zinc-blende GeSi, indium substitutional on silicon, ordered structure, -1 charge state, defect concentration 1×10²⁰ cm⁻³, electron-phonon scattering neglected; PBEsol (partly with r²SCAN force constants) + T-matrix and Boltzmann transport (remark: the same calculation in r2SCAN missed its lab check on dopants that give free carriers; the real, disordered material conducts heat much less well); phonon thermal conductivity degradation (T = 300 K): 59 %; added lattice thermal resistivity Δ(1/κL) at room temperature: 13 m K/kW
3C-silicon carbide, cobalt substitutional on silicon, ground-state configuration in each charge state; DD-r²SCAN (remark: the spin is unsure; not checked against measurements); transition level ε(0/-1) measured from the VBM: 1.42 eV; ∂(ε(0/-1) − E_VBM)/∂P: 15 meV/GPa; pressure dependence of the (0/-1) level depth below EC, d(EC − ET)/dP: -17 meV/GPa
Hf-doped wurtzite Al0.75Sc0.25N with Hf on 6.25% of cation sites and charge-compensating vacancies on 2.08% of cation sites, (0001) layer biaxially strained by -2%, one Al32Sc12Hf3N48 quasirandom cell, no configurational averaging; r²SCAN+rVV10 (remark: not checked against measurements); piezoelectrically stiffened longitudinal sound velocity along the c axis: 8.48 km s⁻¹
low-density amorphous InGaZnO4 (4.75 g/cm³), O atom (bonded to 2 Ga and 1 Zn; 3.63 Å from the defect) at interstitial H (charge -1; as a hydroxyl; nearest metals Zn at 2.6 Å, In at 2.7 Å, Ga at 2.7 Å, Zn at 2.8 Å and Ga at 2.9 Å); r2SCAN (remark: such values missed their lab check; a learned potential made the glass; metals trap two of the electrons, and in HSE06 such forms are almost never as stable as charge +1; includes a lasting rearrangement of the glass; the sign means little, as η is near 1); ¹⁷O quadrupolar coupling constant C_Q: 4.30 MHz; asymmetry parameter of the nuclear quadrupole interaction: 0.90
BC(ads) on NiAl(110) with Al/Ni termination; rev-vdW-DF2; smallest bond length between B of the adsorbate and Ni of the surface: 1.99 angstrom; smallest bond length between B of the adsorbate and Al of the surface: 2.19 angstrom; smallest bond length between C of the adsorbate and Ni of the surface: 1.94 angstrom; smallest bond length between C of the adsorbate and Al of the surface: 2.01 angstrom; length of the B–C bond in the adsorbed state: 1.46 angstrom
t-Hf0.5Zr0.5O2 (space group P42/nmc) with 6.25% La on cation sites, 1.56% compensating V_O and 1.56% uncompensated V_O, each per O site, unstressed, disorder represented by a single Hf15Zr15La2O62 quasirandom cell; r²SCAN+rVV10 (remark: this method missed its lab check; the tetragonal cell is distorted, and is tetragonal only on average; the cell is held, and may deform if free; linear only in small fields; functionals disagree widely); εr^S (static, mean): 129.8; lowest principal static dielectric constant at constant strain: 21.8; ε2^S (static, ε1^S ≤ ε2^S ≤ ε3^S, principal values): 58.0; maximum principal value of the clamped static dielectric tensor (constant strain): 309.8
tBuOH adsorbed on hydroxylated monoclinic HfO2(-111), with 2.3 terminal OH and 2.3 bridging OH per nm², coverage 0.76 per nm², intact; rev-vdW-DF2//r²SCAN+rVV10 (remark: not checked against measurements); E_slab+ads − E_slab − E_ads,free: -1.23 eV
amorphous hydrogenated silicon carbonitride (a-SiCN:H) containing 39 at.% hydrogen (Si36N22C28H54 model), reaction Si-C + HCl → Si-Cl + H-C of one molecule with one Si-C bond, at one 1.89 Å bond picked for a low transition state and for a low product, with the attacked Si bonded to 1 H, 1 N and 2 C, and the leaving C to 1 H and 3 Si at angles of 90°, 110° and 146° to the bond; r²SCAN on r²SCAN+rVV10 geometries (remark: not checked against measurements; the glass is a bond-switching model); energy of the unreacted molecule adjacent to the bond vs. the isolated molecule and guest-free glass: -0.22 eV